DFT results

Mo((CH3)3CN)2(CH3NCH2)(N(CH3)2) adsorbed on Mo(111) by rev-vdW-DF2 => shortest bond from adsorbate Mo to surface Mo 2.75 angstrom, d(C_ads–Mo_surf), shortest 2.25 angstrom, d(N_ads–Mo_surf), shortest 2.09 angstrom, d(H_ads–Mo_surf), shortest 2.10 angstrom, length of the longest Mo-N bond within the adsorbed species 2.33 angstrom, length of the longest C-N bond within the adsorbed species 1.51 angstrom
Mo(N(CH3)2)N adsorbed on Mo/N-terminated β-Mo2N(001) by rev-vdW-DF2 => shortest bond from adsorbate Mo to surface Mo 2.64 angstrom, d(N_ads–Mo_surf), shortest 1.97 angstrom, length of the longest Mo-N bond within the adsorbed species 2.18 angstrom, C-N bond length of the adsorbed species 1.47 angstrom